* MgZr$_{6}$Rh$_{5}$ in Immm: r²SCAN free-carrier plasma frequency 3.08 eV, square root of the mean-square Fermi velocity 3.18 ×10⁵ m/s, ρ·λ 17.7 ×10⁻¹⁶ Ω m², lowest Drude plasma frequency 2.70 eV, highest plasma frequency ω$_{p}$ in any direction 3.26 eV, electrical resistivity times electron mean free path (ρ·λ) for transport along the best axis 15.7 ×10⁻¹⁶ Ω m²
* Ba$_{2}$Zn$_{4}$SnGe$_{3}$ in P$\bar{4}$m2: r²SCAN color coordinate L* 77, redness (a*) 0.00, b* -5, chroma in the CIE L*a*b* colour space 5
* SrPdZnSi$_{2}$ in I$\bar{4}$m2: r²SCAN partial DOS of Sr 4d states at E$_{F}$ per eV and Sr atom 0.29, partial DOS of Pd 4d states at E$_{F}$ per eV and Pd atom 0.24, partial DOS of Zn 3d states at E$_{F}$ per eV and Zn atom 0.015, partial DOS of Si 3p states at E$_{F}$ per eV and Si atom 0.36
* ordered Ca$_{3}$Sb$_{1.5}$P$_{0.5}$ in P2$_{1}$/c: r²SCAN+rVV10 shifted to the HSE06 gap long-wavelength index of refraction 2.85, optical dielectric constant 8.12, n at 589 nm 3.94, long-wavelength birefringence 0.064, birefringence Δn at 589 nm 0.365, energy at which direct absorption first reaches 1 per micrometre 1.88 eV
* K$_{2}$TeI$_{4}$Cl$_{2}$ in C2/m: r²SCAN+rVV10 V$_{zz}$ at the I nucleus 56.7 ×10²¹ V/m², (V$_{xx}$ − V$_{yy}$)/V$_{zz}$ at the I site 0.09, absolute value of eQV_zz/h at the iodine nucleus 944 MHz, highest zero-field quadrupole resonance frequency of the I nuclei 283 MHz, V$_{zz}$ at the Cl nucleus 16.9 ×10²¹ V/m², (V$_{xx}$ − V$_{yy}$)/V$_{zz}$ at the Cl site 0.02
* Na2Zn2Si2O7 in Ama2: r²SCAN closest Si–O contact distance 1.61 Å, closest Zn–O contact distance 1.89 Å, closest Na–O contact distance 2.32 Å
* Cs$_{2}$Li$_{2}$BaBr$_{6}$ in C2/m: r²SCAN+rVV10 conduction-band effective mass at 3° from the normal to the (001) plane 0.39 m₀, conduction-band effective mass normal to that direction 0.45 m₀
* K3Pr2ErTe6 in C2/m: HSE06 (remark: 4f levels left out) calculated minimum vertical gap between the valence and conduction bands 2.48 eV, calculated E$_{g}$^SOC 1.60 eV, calculated smallest same-k valence-to-conduction gap with SOC 2.36 eV
* MgInGa$_{2}$ in Pmmn: r²SCAN density ρ 5.66 g/cm3
* SrScBi in I4/mmm: r²SCAN+rVV10 free-carrier plasma frequency 2.15 eV, square root of the mean-square Fermi velocity 2.86 ×10⁵ m/s, ρ·λ 34.3 ×10⁻¹⁶ Ω m², lowest Drude plasma frequency 1.01 eV, highest plasma frequency ω$_{p}$ in any direction 2.53 eV, electrical resistivity times electron mean free path (ρ·λ) for transport along the best axis 25.6 ×10⁻¹⁶ Ω m²
* Ca$_{2}$NbN$_{3}$ in C2/c: r²SCAN mean net atomic charge of Ca from Bader analysis 1.45 e, mean net atomic charge of Nb from Bader analysis 2.30 e, mean net atomic charge of N from Bader analysis -1.73 e
* La5Pb3C in P63/mcm: r²SCAN closest La–C contact distance 2.68 Å, closest La–Pb contact distance 3.39 Å
* FeTi$_{5}$N$_{6}$ in C2/m: r²SCAN incompressibility 284 GPa
* BiMgRuO$_{6}$ in P$\bar{3}$1c: r²SCAN V$_{zz}$ at the Bi nucleus 17.6 ×10²¹ V/m², (V$_{xx}$ − V$_{yy}$)/V$_{zz}$ at the Bi site 0.10, absolute value of eQV_zz/h at the bismuth nucleus 180 MHz, highest zero-field quadrupole resonance frequency of the Bi nuclei 30.0 MHz, V$_{zz}$ at the Mg nucleus 0.39 ×10²¹ V/m², (V$_{xx}$ − V$_{yy}$)/V$_{zz}$ at the Mg site 0.42
* Ca2YMoO6 in P21/c: HSE06 calculated energy gap 1.25 eV
* Ti$_{6}$NbMo$_{2}$ in P$\bar{3}$m1: r²SCAN spontaneous magnetization 0.15 T, spin polarization at the Fermi level 32 %
* Zr$_{2}$Fe$_{3}$Ni$_{4}$ in C2/m: r²SCAN incompressibility 163 GPa
* Pd$_{6}$AuSb$_{2}$ in C2/m, Sb-121 Mossbauer data: r²SCAN Sb IS vs. InSb 0.92 mm/s, Sb quadrupole coupling constant -3.69 mm/s, V$_{zz}$ at the Sb nucleus 8.42 ×10²¹ V/m², (V$_{xx}$ − V$_{yy}$)/V$_{zz}$ at the Sb site 0.16
* LaAu$_{2}$Al in Pnma: r²SCAN resistivity × MFP, worst axis 25.0 ×10⁻¹⁶ Ω m²
* Ba$_{2}$SrAg$_{3}$ in P4/mmm: r²SCAN absorptive part of the interband relative permittivity at 0.5 eV 24, absorptive part of the interband relative permittivity at 0.75 eV 7.2, absorptive part of the interband relative permittivity at 1 eV 3.9, absorptive part of the interband relative permittivity at 1.25 eV 4.9, absorptive part of the interband relative permittivity at 1.5 eV 5.7, absorptive part of the interband relative permittivity at 2 eV 7.0
* C7H6N2O5 in Cc: r²SCAN+rVV10 2p-projected electron count per C site in the occupied bands 2.7, C 2p-band center vs. VBM (occupied states) -4.65 eV, 1s-projected electron count per H site in the occupied bands 0.7, H 1s-band center vs. VBM (occupied states) -5.22 eV, 2p-projected electron count per O site in the occupied bands 4.3, O 2p-band center vs. VBM (occupied states) -3.35 eV
* CaMg$_{2}$Sn$_{3}$ in Cmmm: r²SCAN free-carrier plasma frequency 6.89 eV, square root of the mean-square Fermi velocity 11.0 ×10⁵ m/s, ρ·λ 12.1 ×10⁻¹⁶ Ω m², lowest Drude plasma frequency 5.23 eV, highest plasma frequency ω$_{p}$ in any direction 7.85 eV, electrical resistivity times electron mean free path (ρ·λ) for transport along the best axis 9.88 ×10⁻¹⁶ Ω m²
* Fe(BF$_{4}$)F in C2/c: HSE06 calculated minimum vertical gap between the valence and conduction bands 4.72 eV
* Rb$_{2}$BeAsH in P2$_{1}$/m: r²SCAN+rVV10 calculated minimum vertical gap between the valence and conduction bands 2.07 eV